We ran r2SCAN+U on NaFeGe2O6 [C2/c] and found that its rms vibrational amplitude of Ge in the a direction at 298 K is 0.065 Å, its u$_{rms}$(Ge) along b at 298 K is 0.074 Å, its rms thermal displacement of Ge atoms parallel to c at 298 K is 0.069 Å, its rms vibrational amplitude of O in the a direction at 298 K is 0.086 Å, its u$_{rms}$(O) along b at 298 K is 0.100 Å and its rms thermal displacement of O atoms parallel to c at 298 K is 0.094 Å.

When rhombohedral Sb [R-3m] is calculated with r2SCAN+rVV10, the S$_{11}$ + S$_{12}$ at 0 K is 10.6 1/TPa, the elastic compliance S$_{13}$ at 0 K is -6.28 1/TPa and the elastic compliance S$_{33}$ at 0 K is 32.8 1/TPa.

We ran r2SCAN+U on rhombohedral indium gallium vanadium oxide (In$_{2}$GaVO$_{6}$) [No. 146] (remark: without LO-TO splitting) and found that its maximum zone-center phonon frequency (no LO-TO splitting) is 656 cm-1.

We ran HSE06 + SOC on mobile holes (h⁺) in hexagonal BN and found that its Seebeck coefficient (1e+18 cm⁻³ doping, 900 K) is 826 uV/K, its Seebeck coefficient (1e+19 cm⁻³ doping, 900 K) is 628 uV/K, its Seebeck coefficient (1e+20 cm⁻³ doping, 900 K) is 429 uV/K and its Seebeck coefficient (1e+21 cm⁻³ doping, 900 K) is 230 uV/K.

We ran r2SCAN+rVV10 and r2SCAN on rhombohedral BiSb$_{3}$Te$_{6}$ [No. 166] and found that its mean ε$_{∞}$ is 33.24.

We ran r2SCAN+rVV10 on trigonal magnesium cadmium selenide (Mg$_{4}$CdSe$_{5}$) [No. 156] (at 300 kelvin) and found that its κ$_{ph}$ ∥ a is 10 W/(m·K), its phonon thermal conductivity along b is 10 W/(m·K) and its LTC along the c-axis is 3.8 W/(m·K).

When monoclinic Ba$_{2}$Co$_{2}$ClF$_{7}$ [No. 11] is calculated with HSE, the clamped-ion dielectric permittivity ε(∞) is 2.55, the RI is 1.60, the birefringence magnitude is 0.050, the normal-incidence reflectivity from ε$_{∞}$ is 0.053 and the electronic polarizability volume is 15.5 Å³ per formula unit.

When chalcopyrite CuInS2 [I-42d] is calculated with HSE06 + SOC, the intrinsic carrier concentration at 900 K is 2.8e+16 cm⁻³.